CoB(110) surface (#141), slab thickness = 6.2 Å; PET-OMAD-S (machine-learned potential); surface formation energy: 2.45 J/m2
Al₃PtIr₁₄ (#65), intermediate pair configuration; HSE (remark: doubtful: it includes the strain energy of another functional's geometry); pairwise interaction energy ΔE_int (positive = repulsive): -0.060 eV
Ti₃CN₂ (#129); MS-B86bl; density of states within about 0.4 eV of the Fermi energy: 0.323 states/eV per atom
Pt₈Mg (#139); EAM (force field); mean atomic volume: 15.3 A^3/atom
Cs3CdCl5 (I4/mcm), neutral Cd vacancy, 36-atom cell, from the pure elements; GGA-PBEsol; E_form: 4.65 eV
YGe₂NbO₆(010) surface (#38), slab thickness = 9.3 Å; HSE; average distance from each atom to its closest neighbor: 1.891 angstrom; geometric slab thickness excluding atomic radii: 8.817 angstrom; closest atom–atom distance: 1.714 angstrom
IrKF₆(11-20) surface (#166), slab thickness = 3.8 Å; r²SCAN+rVV10; largest local magnetic moment (spin contribution): 1.063 μB
TaP (#109), Mn_Ta center, with 5.56% manganese; optB88-vdW; total magnetization of the cell: 1.941 μB; largest local magnetic moment (spin contribution): 2.332 μB
CuY₃O₆(110) surface (#2), slab thickness = 11.5 Å; r²SCAN+D3(BJ); E_vac − E_CBM: 4.76 eV
In₅Sr(100) surface (#65), slab thickness = 9.4 Å; r²SCAN+SOC; WF: 3.71 eV
ScVP2O8 (C2/m), neutral V interstitial, 36-atom cell, from the pure elements; r²SCAN; E_form: 0.14 eV
Ac₂ZnO₄ (#139); HSE; calculated VBM–CBM gap: 2.40 eV
Zn₂Ag₂Sr₃P₄ (#164), As_P center (3-fold site), substitution level 1/12; vdW-DF2; density of states within about 0.4 eV of the Fermi energy: 0.091 states/eV per atom
ZnCuPtY₃Mg₃ (#143), neutral Pt_Mg center, 27-atom supercell; r²SCAN; density of states within about 0.4 eV of the Fermi energy: 0.714 states/eV per atom
Ca₂PoTe (#123); HSE; mean atomic volume: 33.7 A^3/atom
InPt₂Ca₂(100) surface (#15), slab thickness = 19.3 Å; GGA-PBEsol; surface formation energy: 1.12 J/m2
TiHf₂N(010) surface (#71), slab thickness = 6.1 Å; PET-MAD-S 1.6 (machine-learned potential); surface formation energy: 2.13 J/m2
ThOsSi3 (I4mm), (100) surface, 12.6 Å film; GGA-PBEsol; density of states within about 0.2 eV of the Fermi energy: 0.429 states/eV per atom
HfK₂H₄F₂ (#38); r²SCAN; θD from the mean sound velocity: 379.1 K
zircon-type LuVO4 (I41/amd), Gd substituting for V, 1 in 6; HSE; calculated E_gap (HOMO-LUMO): 1.566 eV; total magnetization of the cell: 5 μB; largest local magnetic moment (spin contribution): 6.615 μB
Ga₃In₂AlAs₂Sb₄ (#21); HSE; calculated VBM–CBM gap: 0.00 eV
CdZn2SeTe2 (C222), neutral Li interstitial, 24-atom cell, from the pure elements; PET-OMat-S+D3(BJ) (machine-learned potential); E_form: -0.83 eV
Hf₆CN (#149); LDA (remark: doubtful: it includes the strain energy of another functional's geometry); formation enthalpy: -0.78 eV per atom
Rh3BSn (I4/mcm), Sb substituting for Sn, 1 in 6; GGA-PBEsol; density of states within about 0.4 eV of the Fermi energy: 0.462 states/eV per atom